Calculated properties

* CuI2Br (space group P21/m): PET-MAD-S 1.6 (machine-learned potential) E_f -0.38 eV per atom
* monoclinic Zn2Hg4Se3Te2S (space group Cm): PET-MAD-S 1.6 (machine-learned potential) E_f -0.39 eV per atom